Simulation summary

| compound | symmetry | case | functional | result |
|---|---|---|---|---|
| Mg2TiO4 | #74 | -1.6% biaxial strain in the (010) plane | r2SCAN meta-GGA | energy relative to the unstrained cell 5.504 meV/atom; mean in-plane stress, positive in tension -4.888 GPa |
| MgSn5Se6 | #12 | +5.4% shear strain between [100] and [010] | DFT (PBEsol) | energy relative to the unstrained cell 7.043 meV/atom; shear stress 1.625 GPa |
| ReSTe | #216 | +3% uniaxial strain along [110] | PET-OMAD-S (machine-learned potential) | energy relative to the unstrained cell 6.377 meV/atom; uniaxial stress, positive in tension 3.079 GPa |
| TaCo2 | #227 | +0.75% biaxial strain in the (001) plane | EAM (force field) | energy relative to the unstrained cell 1.090 meV/atom; mean in-plane stress, positive in tension 1.769 GPa |
| Ti3Cu4 | I4/mmm | +1.2% biaxial strain in the (001) plane | EAM (force field) | energy relative to the unstrained cell 0.852 meV/atom; mean in-plane stress, positive in tension 0.856 GPa |
| BeCaO2 | #122 | +1.5% biaxial strain in the (001) plane, other dimensions held | vdW-DF3-opt1 | energy relative to the unstrained cell 5.268 meV/atom; mean in-plane stress, positive in tension 5.758 GPa |
| NbAs | #109 | -0.75% uniaxial strain along [110] | r2SCAN meta-GGA | energy relative to the unstrained cell 1.085 meV/atom; uniaxial stress, positive in tension -2.611 GPa |
| Bi2Se3 | #159 | +1% biaxial strain in the (10-10) plane | DFT (PBEsol) | energy relative to the unstrained cell 0.754 meV/atom; mean in-plane stress, positive in tension 0.436 GPa |